Computed values

* perovskite cell of 8 BaTiO3 units with 1 of its barium atoms replaced by zinc, stress-free, space group P4mm, pseudocubic axes a ≤ b ≤ c: PBEsol on r²SCAN+rVV10 geometries (remark: not checked against measurements) mean Born effective charge of Ba along a 2.74 e, mean Born effective charge of Ba along b 2.74 e, mean Born effective charge of Ba along c 2.89 e, mean Born effective charge of Zn along a 2.52 e, mean Born effective charge of Zn along b 2.52 e, mean Born effective charge of Zn along c 1.74 e